First-principles data

Q: What does r2SCAN+rVV10 give for a shorted capacitor of wurtzite Al0.67Sc0.33N (0001) between Mo(110) electrodes (8 cation planes thick, ordered alloy with zigzag chains of the rarer cation, bcc Mo strained to fit the film, abrupt single-domain model, with Sc in place of all the outermost cations at its top interface, at the top electrode) (remark: this method missed its lab check; carriers spilled into the film in r2SCAN+rVV10, so barriers and fields reflect a pinned band edge, not the interface; includes any change in the interface's bonding)?
A: The change in the electron barrier on polarization switching (pointing away from the electrode minus toward it) is -2.76 eV and the effective screening length is -0.103 Å.

Q: What does PBEsol with a finer k-mesh on r2SCAN+rVV10 geometries give for a shorted capacitor of polar (Pca21) Hf0.5Zr0.5O2 (001) on Ti-ended TiN(111) and under Mo(110) (8 cation planes thick, ordered alloy, rock-salt TiN and bcc Mo strained to fit the film, abrupt single-domain model, polarization counted from cubic fluorite, at the bottom electrode) (remark: the same calculation in r2SCAN+rVV10 missed its lab check; includes any change in the interface's bonding)?
A: The change in the electron barrier on polarization switching (pointing away from the electrode minus toward it) is 0.54 eV.

Task: estimate the r2SCAN+rVV10 result for a ferroelectric o-phase (Pca21) Hf$_{0.5}$Zr$_{0.5}$O$_2$ (001) layer between two grounded Al (111) contacts (thickness = 8 cation planes, ordered alloy configuration, misfit strain applied to the fcc Al electrodes, abrupt interfaces and a single domain assumed, polarization w.r.t. nonpolar cubic fluorite) (remark: this method missed its lab check; the electrode is strained by up to 6.9%; includes any change in the interface's bonding).
Answer: change in the electron barrier on polarization switching (pointing away from the electrode minus toward it) -0.19 eV and effective screening length -0.014 Å

Task: estimate the PBEsol with a finer k-mesh on r2SCAN+rVV10 geometries result for a shorted capacitor of polar (Pca21) ZrO2 (001) between Mo(110) electrodes (8 cation planes thick, bcc Mo strained to fit the film, abrupt single-domain model, polarization counted from cubic fluorite, with 1/2 F added for each outermost cation at its top interface, at the top electrode) (remark: the same calculation in r2SCAN+rVV10 missed its lab check; includes any change in the interface's bonding).
Answer: change in the electron barrier on polarization switching (pointing away from the electrode minus toward it) -0.11 eV